formula	symmetry	system	method	average κL at room temperature (MLIP, BTE) [W/mK]	BTE-calculated κ_latt in the direction of easiest heat flow at room temperature (ML interatomic potential) [W/mK]	lowest directional lattice thermal conductivity at room temperature from the Boltzmann transport equation with a machine-learning interatomic potential [W/mK]	max/min LTC anisotropy at room temperature (MLIP-BTE)	κL,avg (300 K, isotopically pure, BTE, MLIP) [W/mK]	average phonon linewidth-to-frequency ratio at room temperature from the Boltzmann transport equation with a machine-learned interatomic potential [%]
tetragonal MgAl2SiAs4	No. 82	temperature: 300	Boltzmann equation in PET-MAD, on a structure that the potential relaxed and DFT didn't	34.75	36.43	31.40	1.16	35.01	0.39
orthorhombic CaV2O5	No. 59	temperature: 300	Boltzmann equation in PET-OMat, on a structure that the potential relaxed and DFT didn't	3.92	5.03	2.61	1.93	3.94	2.38
Lu2IBr5	F222	temperature: 300	Boltzmann equation in PET-MAD, on a structure that the potential relaxed and DFT didn't	0.47	0.51	0.43	1.19	0.47	3.53
orthorhombic Cs2SnO3 (cesium stannate)	No. 64	temperature: 300	Boltzmann equation in PET-MAD, on a structure that the potential relaxed and DFT didn't	0.73	1.04	0.51	2.03	0.73	6.92
tetragonal In2TeO6 (indium tellurate)	No. 136	temperature: 300	Boltzmann equation in PET-MAD, on a structure that the potential relaxed and DFT didn't	18.57	18.58	18.54	1.00	18.71	1.08
Ba6CdMn4O15	R32	temperature: 300	Boltzmann equation in PET-OMat, on a structure that the potential relaxed and DFT didn't	1.91	2.66	1.53	1.74	1.91	3.34
K3ScSb2	Ibam	temperature: 300	Boltzmann equation in PET-MAD, on a structure that the potential relaxed and DFT didn't	0.84	1.25	0.63	1.99	0.84	3.72
Be3PoTe2	Imm2	temperature: 300	Boltzmann equation in PET-MAD, on a structure that the potential relaxed and DFT didn't	34.55	40.90	30.93	1.32	42.24	0.40